Computed values

SnGe3O8 (space group Immm) | r2SCAN | elastic constant C44: 53.9 GPa | elastic constant C55: 108 GPa | elastic constant C66: 161 GPa
Ta3Nb4 (space group I4/mmm) | r2SCAN | elastic constant C11: 264 GPa | elastic constant C12: 149 GPa | elastic constant C13: 149 GPa | elastic constant C33: 263 GPa | elastic constant C44: 36.8 GPa | elastic constant C66: 40.1 GPa
Ti8C3N2 (space group C2/m) | r2SCAN | elastic constant C46: -3.9 GPa
SrLa3Cu4O10 (space group Pm) | r2SCAN | elastic constant C11: 169 GPa | elastic constant C12: 97.4 GPa | elastic constant C13: 99.4 GPa | elastic constant C22: 289 GPa | elastic constant C23: 87.5 GPa | elastic constant C33: 202 GPa
La3Cu2Ag4 (space group C2/m) | r2SCAN | elastic constant C44: 16.4 GPa | elastic constant C55: 18.1 GPa | elastic constant C66: 15.2 GPa | elastic constant C15: -9.3 GPa | elastic constant C25: -17.1 GPa | elastic constant C35: -9.8 GPa
ZrTaP (space group Pnma) | r2SCAN | elastic constant C11: 323 GPa | elastic constant C12: 155 GPa | elastic constant C13: 92.0 GPa | elastic constant C22: 293 GPa | elastic constant C23: 126 GPa | elastic constant C33: 345 GPa
Ca3Si (space group Pnma) | r2SCAN | elastic constant C11: 37.7 GPa | elastic constant C12: 17.8 GPa | elastic constant C13: 21.0 GPa | elastic constant C22: 47.2 GPa | elastic constant C23: 18.5 GPa | elastic constant C33: 42.5 GPa
ZnSn4 (space group I4/mmm) | r2SCAN | elastic constant C11: 67.3 GPa | elastic constant C12: 47.2 GPa | elastic constant C13: 41.2 GPa | elastic constant C33: 79.4 GPa | elastic constant C44: 3.2 GPa | elastic constant C66: 30.0 GPa
Pd5Sn (space group C2/m) | r2SCAN | elastic constant C11: 249 GPa | elastic constant C12: 158 GPa | elastic constant C13: 124 GPa | elastic constant C22: 214 GPa | elastic constant C23: 146 GPa | elastic constant C33: 249 GPa
Ti2NiRu (space group P4/mmm) | r2SCAN | elastic constant C11: 330 GPa | elastic constant C12: 133 GPa | elastic constant C13: 137 GPa | elastic constant C33: 283 GPa | elastic constant C44: 77.8 GPa | elastic constant C66: 78.4 GPa
Y3BeCrS7 (space group P6_3) | r2SCAN | elastic constant C11: 105 GPa | elastic constant C12: 24.9 GPa | elastic constant C13: 37.9 GPa | elastic constant C33: 124 GPa | elastic constant C44: 45.2 GPa
La6GeSb2Te3 (space group C2/m) | r²SCAN+rVV10 | elastic constant C44: 62.6 GPa | elastic constant C55: 26.8 GPa | elastic constant C66: 22.5 GPa | elastic constant C15: 18.8 GPa | elastic constant C25: -9.6 GPa | elastic constant C35: -7.2 GPa
La2Mg2Rh4B (space group I4/mmm) | r2SCAN (remark: elastically unstable) | elastic constant C11: 139 GPa | elastic constant C12: 69.1 GPa | elastic constant C13: 73.3 GPa | elastic constant C33: 163 GPa | elastic constant C44: -9.1 GPa | elastic constant C66: 24.7 GPa
Y4MnS7 (space group Cm) | r2SCAN | elastic constant C44: 28.9 GPa | elastic constant C55: 30.1 GPa | elastic constant C66: 47.1 GPa | elastic constant C15: -3.9 GPa | elastic constant C25: 3.1 GPa | elastic constant C35: -2.0 GPa
BaCaSi (space group Pnma) | r2SCAN | elastic constant C11: 60.3 GPa | elastic constant C12: 15.8 GPa | elastic constant C13: 23.7 GPa | elastic constant C22: 62.9 GPa | elastic constant C23: 24.9 GPa | elastic constant C33: 47.7 GPa
Cr8Fe (space group I4/mmm) | r2SCAN | elastic constant C11: 306 GPa | elastic constant C12: 27.6 GPa | elastic constant C13: 23.5 GPa | elastic constant C33: 295 GPa | elastic constant C44: 112 GPa | elastic constant C66: 113 GPa
ZnGa2O4 (space group Imma) | r2SCAN | elastic constant C11: 329 GPa | elastic constant C12: 108 GPa | elastic constant C13: 166 GPa | elastic constant C22: 347 GPa | elastic constant C23: 168 GPa | elastic constant C33: 289 GPa
C4H4ClN3 (space group P2_1/c) | r²SCAN+rVV10 | elastic constant C44: 6.9 GPa | elastic constant C55: 1.3 GPa | elastic constant C66: 6.7 GPa | elastic constant C15: -0.1 GPa | elastic constant C25: -2.5 GPa | elastic constant C35: -5.3 GPa
C16H16BLiO20 (space group I-4) | r²SCAN+rVV10 | elastic constant C11: 20.8 GPa | elastic constant C12: 10.5 GPa | elastic constant C13: 8.1 GPa | elastic constant C33: 15.4 GPa | elastic constant C44: 8.1 GPa | elastic constant C66: 11.3 GPa
Y2MnSbO7 (space group Imma) | r²SCAN+U (remark: elastically unstable) | elastic constant C11: 344 GPa | elastic constant C12: 116 GPa | elastic constant C13: 108 GPa | elastic constant C22: 319 GPa | elastic constant C23: 113 GPa | elastic constant C33: 317 GPa
C18H10F2N2O4 (space group P-1) | r²SCAN+rVV10 | elastic constant C11: 12.3 GPa | elastic constant C12: 11.5 GPa | elastic constant C13: 13.5 GPa | elastic constant C22: 16.7 GPa | elastic constant C23: 11.0 GPa | elastic constant C33: 40.8 GPa
Nb2Ni7 (space group C2/m) | r2SCAN | elastic constant C44: 115 GPa | elastic constant C55: 42.7 GPa | elastic constant C66: 117 GPa | elastic constant C15: -24.3 GPa | elastic constant C25: 35.2 GPa | elastic constant C35: -2.6 GPa
ScPd2 (space group C2/m) | r2SCAN | elastic constant C44: 69.7 GPa | elastic constant C55: 49.5 GPa | elastic constant C66: 68.5 GPa | elastic constant C15: 17.3 GPa | elastic constant C25: -6.4 GPa | elastic constant C35: -20.9 GPa
La2MoCrC3 (space group Cm) | r2SCAN | elastic constant C44: 69.9 GPa | elastic constant C55: 50.1 GPa | elastic constant C66: 83.3 GPa | elastic constant C15: -18.8 GPa | elastic constant C25: 8.4 GPa | elastic constant C35: 17.1 GPa
Pd6PtBi2 (space group C2/m) | r2SCAN | elastic constant C11: 185 GPa | elastic constant C12: 137 GPa | elastic constant C13: 125 GPa | elastic constant C22: 177 GPa | elastic constant C23: 128 GPa | elastic constant C33: 189 GPa
CaNi2(PO4)2 (space group R-3) | r²SCAN+U | elastic constant C11: 223 GPa | elastic constant C12: 94.9 GPa | elastic constant C13: 51.9 GPa | elastic constant C33: 90.6 GPa | elastic constant C44: 48.6 GPa | elastic constant C14: 1.8 GPa
KCdSb (space group P4/nmm) | r²SCAN+rVV10 | elastic constant C11: 58.9 GPa | elastic constant C12: 11.4 GPa | elastic constant C13: 16.3 GPa | elastic constant C33: 42.1 GPa | elastic constant C44: 9.9 GPa | elastic constant C66: 17.0 GPa
Sr3Ca2Rh2 (space group C2/m) | r2SCAN | elastic constant C11: 36.8 GPa | elastic constant C12: 21.9 GPa | elastic constant C13: 13.4 GPa | elastic constant C22: 55.9 GPa | elastic constant C23: 17.9 GPa | elastic constant C33: 46.6 GPa
orthorhombic LaRhO3 | r2SCAN | elastic constant C11: 236 GPa | elastic constant C12: 126 GPa | elastic constant C13: 186 GPa | elastic constant C22: 346 GPa | elastic constant C23: 135 GPa | elastic constant C33: 251 GPa
PbC12N4H10Br2 (space group P-1) | r²SCAN+rVV10 | elastic constant C44: 19.2 GPa | elastic constant C55: 4.5 GPa | elastic constant C66: 5.7 GPa | elastic constant C14: 1.3 GPa | elastic constant C15: 0.0 GPa | elastic constant C16: 0.6 GPa
Mg2Ni3Ge (space group P6_3/mmc) | r2SCAN | elastic constant C11: 243 GPa | elastic constant C12: 72.2 GPa | elastic constant C13: 70.7 GPa | elastic constant C33: 273 GPa | elastic constant C44: 57.3 GPa
CoNi2Ir (space group P2/m) | r2SCAN | elastic constant C44: 113 GPa | elastic constant C55: 88.9 GPa | elastic constant C66: 143 GPa | elastic constant C15: 31.6 GPa | elastic constant C25: -36.0 GPa | elastic constant C35: -8.5 GPa